Computed values

Within r2SCAN+U, Ti₂MnBa₃O₈ (space group P-3m1) is found to have a mean local plus induced spin moment per Mn atom of 5 Bohr magnetons. CoTlF₅ (space group C2/c) was studied in r2SCAN+U, where its mean local plus induced spin moment per Co atom equals 3 Bohr magnetons. Within r2SCAN+rVV10, FeLa₄Sb₂Se₁₀ (space group Pbcm) is found to have a mean local plus induced spin moment per Fe atom of 4 Bohr magnetons. YNiF5 (space group C2/c) was studied in r2SCAN+U, where its mean local plus induced spin moment per Ni atom equals 2 Bohr magnetons. Within r2SCAN+rVV10, CrS₆F₂ (space group C2/m) is found to have a mean local plus induced spin moment per Cr atom of 4 Bohr magnetons. Cu₃MnSe₄O₁₂ (space group P-1) was studied in r2SCAN+U, where its mean local plus induced spin moment per Mn atom equals 5 Bohr magnetons. Within DFT (r2SCAN), CoK₂S₂ (space group Ibam) is found to have a mean local plus induced spin moment per Co atom of 2.77 Bohr magnetons. Within DFT (r2SCAN), RuSb2O6 (space group P42/mnm) is found to have a mean local plus induced spin moment per Ru atom of 0.20 Bohr magnetons. Al₂IrCr₂B₂ (space group Cmmm) was studied in DFT (r2SCAN), where its mean local plus induced spin moment per Cr atom equals 0.40 Bohr magnetons. Within r2SCAN+U+rVV10, molybdenum(IV) fluoride (space group P4₂/mnm) is found to have a mean local plus induced spin moment per Mo atom of 2 Bohr magnetons. RuSr₂SbO₆ (space group P2₁/c) was studied in DFT (r2SCAN), where its mean local plus induced spin moment per Ru atom equals 1 Bohr magnetons. Within r2SCAN+U, Dy2CuGe4O12 (space group P-1) is found to have a mean local plus induced spin moment per Cu atom of 1 Bohr magnetons. HgGdRbTe₃ (space group Cmcm) was studied in r2SCAN+rVV10, where its mean local plus induced spin moment per Gd atom equals 7 Bohr magnetons. C₉H₁₁ClCu₂O₁₀ (space group Cmcm) was studied in r2SCAN+rVV10, where its mean local plus induced spin moment per Cu atom equals 1 Bohr magnetons. Within r2SCAN+U, BaCuSe₂O₈ (space group P-1) is found to have a mean local plus induced spin moment per Cu atom of 1 Bohr magnetons. Within r2SCAN+U+rVV10, Pb3MnBr8 (space group C222) is found to have a mean local plus induced spin moment per Mn atom of 5 Bohr magnetons. Within r2SCAN+U, EuMgPb (space group Pnma) is found to have a mean local plus induced spin moment per Eu atom of 7 Bohr magnetons. Within r2SCAN+U, Al₁₂Mn₅Eu₂ (space group R-3m) is found to have a mean local plus induced spin moment per Eu atom of 7.19 Bohr magnetons. Tl2CoCl4 (space group P21/m) was studied in r2SCAN+U+rVV10, where its mean local plus induced spin moment per Co atom equals 3 Bohr magnetons. Within DFT (r2SCAN), Ni2Rh3Ir (space group P4/mmm) is found to have a mean local plus induced spin moment per Ni atom of 0.92 Bohr magnetons. Within DFT (r2SCAN), SrMnS2 (space group P21/c) is found to have a mean local plus induced spin moment per Mn atom of 4.78 Bohr magnetons. TiV6Cr2 (space group C2/m) was studied in DFT (r2SCAN), where its mean local plus induced spin moment per Cr atom equals 0.93 Bohr magnetons. Al₈Mn₄Nd (space group I4/mmm) was studied in DFT (r2SCAN) (remark: With all its spins parallel, the crystal lies 7.5 meV per spin above this order in r2SCAN, which is far less than in the model. So its spins don't follow the model, and none of these values can be relied on), where its mean local plus induced spin moment per Mn atom equals 2.68 Bohr magnetons. Within DFT (r2SCAN), CoTbSi (space group Pnma) (remark: With all its spins parallel, the crystal lies 35 meV per spin above this order in r2SCAN, which is far less than in the model. So its spins don't follow the model, and none of these values can be relied on) is found to have a mean local plus induced spin moment per Co atom of 0.75 Bohr magnetons.